Simulation summary

trigonal ZnBaO₂ (P3₁21, #152), +2% uniaxial strain along [0001]; HSE; calculated Eg (direct): 3.902 eV; E_strained − E_unstrained: 1.769 meV atom⁻¹; uniaxial tensile stress (negative in compression): 1.744 GPa
PbS3 (P21/m), at 1.5 GPa; GW (G0W0@HSE06) (remark: doubtful); calculated Eg (direct): 0.801 eV; median of the energy distribution of optical transitions: 2.823 eV